Simulation summary

- MgSbSe2Br, (110) film, about 11 Å thick (on the ordered crystal's own axes), with I for the outermost Br: WC ionization potential 5.74 eV
- NiSe(0001) slab (P6_3/m, hexagonal), 7.5 Å thick film: r²SCAN work function 4.86 eV
- monoclinic IrBaO3 (C2/m, monoclinic), Pb substituting for Ir (site 4 of 4), 1/6 substitution: MVS density of states within about 0.4 eV of the Fermi level 0.336 states/eV per atom, spin polarisation near the Fermi level -32.14 %, net spin moment of the cell 2.952 μB, largest spin moment on one atom 0.855 μB
- Zn3Hg2Te5 (Cm, monoclinic), neutral Te self-interstitial, pure-element reservoirs, 30-atom supercell: PET-OMAD-S (machine-learned potential) defect formation energy 1.74 eV
- Ga6PSb5 (P3m1, trigonal), Se substituting for Sb (site 4 of 5), 1/15 substitution: r²SCAN lattice constant a 4.241 Å, lattice constant c 20.99 Å, mean distance from the doped site to its 4 nearest neighbours 2.599 Å, change in volume per atom -0.429 %
- MgBaO2(0 1 0) slab (Pnma, orthorhombic), 8.7 Å thick film: PBEsol computed band gap 2.20 eV
- Ni3Ge2(0001) slab (R-3m, rhombohedral), 12.2 Å thick film: HISS (remark: doubtful: it includes the strain energy of another functional's geometry) surface energy 1.56 J/m²
- Al4Co (I4/mmm, tetragonal), Ga substituting for Al (12-fold site), 1/36 substitution: mBEEF density of states within about 0.4 eV of the Fermi level 0.404 states/eV per atom
- Co3Ta (I4/mmm, tetragonal): HSE12s density of states within about 0.2 eV of the Fermi level 0.347 states/eV per atom
- Hf2ZrSnS8 (C2/m), sheet, 1 layer: LDA hole mass (harmonic mean over directions) 0.322 m_e
- Ga2S2Se (I4_1md, tetragonal), neutral S monovacancy, 40-atom simulation cell: evGW0@r2SCAN computed widest gap near the Fermi level 3.511 eV, computed gap between filled and empty levels 3.511 eV
- IrGe2 (Fm-3m), Sb substituting for Ge, 1 in 16: BLYP (remark: doubtful: it includes the strain energy of another functional's geometry) substitution energy 0.38 eV
- Ga5NP4(1 0 0) slab (Imm2, orthorhombic), 7.4 Å thick film: HSE06@PBE computed smallest direct gap 2.362 eV
- Lu4Na4SeS7 (R3m, rhombohedral): PET-OMAD-S (machine-learned potential) transverse speed of sound in a polycrystal 2.366 km/s, elastic Debye temperature 281.2 K
- La4SSe5(1 0 0) slab (Immm, orthorhombic), 4.3 Å thick film: PBEsol computed band gap 2.40 eV
- Re3S3Se2Te (Cm, monoclinic): r2SCAN+rVV10 volume 20.1 Å³ per atom
- MgCuAgGeO4 (I-4): r²SCAN (remark: doubtful: the cell and its end members may not have kept one structure) energy of mixing from MgAg2GeO4 and MgCu2GeO4 in the I-4 structure 9.101 meV/atom
- PtTi3O (I4/mcm, tetragonal): optB88-vdW density of states within about 0.4 eV of the Fermi level 0.992 states/eV per atom
- Al2Zr3 (P4_2/mnm, tetragonal): HSE06 density of states within about 0.4 eV of the Fermi level 0.752 states/eV per atom
- PtCu2Al (F-43m): EAM (force field) (remark: without LO-TO splitting) top optical phonon 287 cm⁻¹
- NiFe4Mn(0 1 0) slab (Amm2, orthorhombic), 5.7 Å thick film: HSE06 (remark: doubtful: it includes the strain energy of another functional's geometry) surface energy 1.75 J/m²
- PbO2 (Pnma, orthorhombic), W substituting for Pb, 1/8 substitution: r²SCAN lattice constant a 8.220 Å, lattice constant b 3.574 Å, lattice constant c 5.670 Å, mean distance from the doped site to its 7 nearest neighbours 2.116 Å, change in volume per atom 3.454 %
- AuPt2Ni2Sc (Imm2, orthorhombic): r2SCAN+rVV10 volume 14.8 Å³ per atom
- Bi4Rh (P4/nbm, tetragonal): PBEsol (remark: without LO-TO splitting) top optical phonon 136 cm⁻¹